First-principles data

- gas-phase reaction TaCl5(NCMe) → TaCl5 + MeCN, NCMe: acetonitrile: ωB97M-V//PBE0-D3(BJ) (remark: not checked against measurements) bond dissociation energy at 298 K (as an enthalpy) 78.1 kJ mol⁻¹, ΔG_rxn at 298 K and 1 bar 33 kJ mol⁻¹, ΔG_rxn at 500 K and 1 bar 0.0 kJ mol⁻¹, ΔG_rxn at 700 K and 1 bar -31 kJ mol⁻¹
- TiSi2 (titanium disilicide) in Fddd, #70, Sn impurity, rich limits from the elemental reference phases or the onset of spontaneous vacancy formation, neglecting secondary compound phases: PBEsol on r²SCAN geometries (remark: the same calculation in r2SCAN missed its lab check) equilibrium activation energy Q for diffusion via Si vacancies in the Ti-rich limit, measured from its lowest-energy site 2.46 eV, equilibrium activation energy Q for diffusion via Si vacancies in the Si-rich limit, measured from its lowest-energy site 3.47 eV
- hydroxylated ZrO2(-111) in the monoclinic phase, with 4.5 bridging OH/nm², reaction O-H* + MoO2Cl2 → O-MoO2Cl* + HCl at a full inhibitor layer of (dimethylamino)trimethylsilane (bound by SiMe3(NMe2) + H* → SiC3H9* + C2H7N; 3.0 per nm²), surface cell area 1.33 nm²: ωB97M-V//r²SCAN+rVV10 (remark: not checked against measurements; from a constrained structure, not a true saddle; the top may be a constrained point on the way into the layer) apparent activation energy relative to the separated reactants 0.83 eV, E_TS(inhibited) − E_TS(uninhibited), each at its best site 2.98 eV
- cleavage of the CBr–O bond in gas-phase COBr: ωB97M-V//ωB97X-D3(BJ) (remark: not checked against measurements) energy required to break the bond at T = 0 K 7.66 eV
- α-cristobalite SiO2(101) slab with single (Q3) silanols at a coverage of 4.9 nm⁻², C atom (in C9H24HfN3; bonded to 3 H and N; one of 3 alike) of the adsorbed product of the step O-H* + Hf(NEtMe)4 → O-Hf(NEtMe)3* + HNEtMe, at a coverage of 0.61/nm²: r²SCAN ΔSCF on r²SCAN+rVV10 geometries (remark: its lab check passed, but had no case like this; the product may have lower forms) C 1s core-electron binding energy (CEBE) from the adsorbate-free substrate's vacuum level on a scale anchored to one measured line 290.55 eV
- Sc(C2H5)I2* dissociation to Sc(C2H4)I2* + H* on the Al3Sc(111) surface exposing both Al and Sc: harmonic transition-state theory on r²SCAN+rVV10//rev-vdW-DF2 (remark: the same calculation in rev-vdW-DF2 missed its lab check on barriers; the barrier may be too low, as DFT didn't follow the whole path) log10 k_f(200 °C) in s⁻¹ 5.5, log10 k_f(300 °C) in s⁻¹ 6.8, log10 k_f(400 °C) in s⁻¹ 7.8, log10 of the reverse rate constant in s⁻¹ at 300 °C, per site at unit coverages 7.2
- O2 as a molecular interstitial in an amorphous oxide with cation composition In:Zn = 1:2, at a site beside a void where it rests at charge 0 as a triplet O2 molecule, with O bonded to In at 2.38 Å, and O bonded to In at 2.57 Å: HSE06 (relaxed in HSE06) (remark: a learned potential made the glass; not checked against measurements, and a related check on crystals missed; one site in one model) defect correlation energy U_eff 0.96 eV
- α-silicon nitride, K-for-Si substitution, 6c Wyckoff site, 4 N neighbors, mean distance 1.74 Å: HSE06 (remark: this charge state isn't settled) minimum K–N interatomic distance in charge state +1 2.52 Å, displacement of K from the lattice site in charge state +1 2.92 Å, minimum K–N interatomic distance in charge state 0 2.49 Å, displacement of K from the lattice site in charge state 0 2.39 Å, minimum K–N interatomic distance in charge state -1 2.51 Å, displacement of K from the lattice site in charge state -1 2.30 Å
- fragmentation CH3CH(a) → CH3(a) + CH(a) on (210)-oriented TiSi with silicon termination (axis convention b < c < a): r²SCAN+rVV10//rev-vdW-DF2 (remark: not checked against measurements) surface reaction energy ΔE, each adsorbate in its own cell 0.52 eV
- a-SiO2 on a-InGaZnO4, added F atom (bonded to 1 Si at 1.58 Å; 2.1 Å into the amorphous SiO2 from the interface) at an O vacancy with added F (charge +1; 2.1 Å into the amorphous SiO2 from the interface) in a stack: r²SCAN ΔSCF on HSE06 geometries (remark: atoms' shifts narrowly missed their lab check; one small model of the interface; includes a wider rearrangement of the stack; atoms move off their sites) F 1s binding energy relative to the valence band maximum of amorphous InGaZnO4, calibrated to one measured peak 684.98 eV
- the gas-phase dissociative ionization e⁻ + GeCl3(OH) → GeCl3⁺ + OH + 2 e⁻: ωB97M-V//ωB97X-D3(BJ) (remark: not checked against measurements) thermochemical threshold E_th(0 K) 12.60 eV
- interstitial O2 in an amorphous In–Ga–Zn oxide with atomic ratio In:Ga:Zn = 1:4:1, site: beside a void, species at charge 0: triplet O2, metal bonds: Zn at 2.44 Å for one O, none for the other O: DD-PBE0 (remark: a learned potential made the glass; not checked against measurements, and a related check on crystals missed; one site in one model) transition level ε(0/2-) measured down from the CBM 1.44 eV, transition level ε(0/-) measured down from the CBM 1.13 eV, transition level ε(-/2-) measured down from the CBM 1.76 eV